{"formula": "α-Al2O3", "sg": "R-3c", "case": "Cl on O's site next to Ge on Al's site, charge +1, spin 1/2, about C1 symmetry, nucleus: O with 3 Al at 1.83 to 1.97 Å and 1 Ge at 2.01 Å, 2.01 Å from the atom with the most spin", "xc": "DFT-HSE06", "remark": "this charge is never the stable one", "principal ¹⁷O hyperfine value (smallest in size) [MHz]": -108, "principal ¹⁷O hyperfine value (middle in size) [MHz]": -108, "principal ¹⁷O hyperfine value (largest in size) [MHz]": -174, "core-polarization part of the isotropic ¹⁷O hyperfine coupling [MHz]": 16.4}
{"formula": "m-hafnium dioxide", "case": "Zr_Hf-Va_O, charge +1, spin 1/2, on the O site with 3 Hf at a mean 2.08 Å, about C1 symmetry, nucleus: O with 3 Hf at 2.04 to 2.17 Å, 3.73 Å from the atom with the most spin", "xc": "DFT-HSE06", "principal ¹⁷O hyperfine value (smallest in size) [MHz]": -6.80, "principal ¹⁷O hyperfine value (middle in size) [MHz]": -7.15, "principal ¹⁷O hyperfine value (largest in size) [MHz]": -11.8, "core-polarization part of the isotropic ¹⁷O hyperfine coupling [MHz]": 0.92}
{"formula": "monoclinic zirconium oxide", "sg": "P2_1/c", "case": "Ge_Zr-Nb_Zr, charge -2, spin 1/2, about C1 symmetry, nucleus: O with 1 Nb at 2.15 Å and 3 Zr at 2.17 to 2.28 Å, 2.15 Å from the atom with the most spin", "xc": "DFT-HSE06", "principal ¹⁷O hyperfine value (smallest in size) [MHz]": 4.24, "principal ¹⁷O hyperfine value (middle in size) [MHz]": -4.95, "principal ¹⁷O hyperfine value (largest in size) [MHz]": 5.37, "core-polarization part of the isotropic ¹⁷O hyperfine coupling [MHz]": 1.14}